Computed values

Task: estimate the r2SCAN result for Ba<sub>4</sub>SrN<sub>2</sub>S<sub>2</sub> (space group #12) (remark: doubtful).
Answer: mean electronic relative permittivity 5.738 and long-wavelength refractive index (mean over directions) 2.395

Task: estimate the r²SCAN+D3(BJ)-ATM result for barium zirconium sulfide (BaZrS<sub>3</sub>) (space group #167) (remark: doubtful).
Answer: mean electronic relative permittivity 8.364 and long-wavelength refractive index (mean over directions) 2.892

Task: estimate the r²SCAN+D3(BJ)-ATM result for anatase titania (shear strain of +4.5% between the [001] and [100] directions).
Answer: mean electronic relative permittivity 6.015 and long-wavelength refractive index (mean over directions) 2.453
When unstrained TiO2 (anatase, I41/amd) is measured, the electronic permittivity is 6.25 (single crystal, from square of refractive index) and the refractive index is 2.52.

Q: What does r²SCAN+D3(BJ) give for Lu<sub>6</sub>WO<sub>12</sub> (space group #148)?
A: The mean electronic relative permittivity is 4.401, the long-wavelength refractive index (mean over directions) is 2.098 and the birefringence (extraordinary less ordinary index) is -0.046.

Q: What does AM05 give for GaSn<sub>3</sub>C<sub>3</sub>N (space group #6) (remark: doubtful)?
A: The mean electronic relative permittivity is 9.973 and the long-wavelength refractive index (mean over directions) is 3.158.

Q: What does LDA give for SrSnSO<sub>6</sub> (space group #149)?
A: The mean electronic relative permittivity is 3.456, the long-wavelength refractive index (mean over directions) is 1.859 and the birefringence (extraordinary less ordinary index) is -0.168.

Q: What does r2SCAN give for K3NaMo2O8 (space group P-3m1)?
A: The mean electronic relative permittivity is 2.652, the long-wavelength refractive index (mean over directions) is 1.629 and the birefringence (extraordinary less ordinary index) is 0.031.

Q: What does r²SCAN+D4 give for SrCa<sub>3</sub>O<sub>4</sub> (space group #215)?
A: The mean electronic relative permittivity is 3.120, the long-wavelength refractive index (mean over directions) is 1.766 and the birefringence (extraordinary less ordinary index) is 0.000.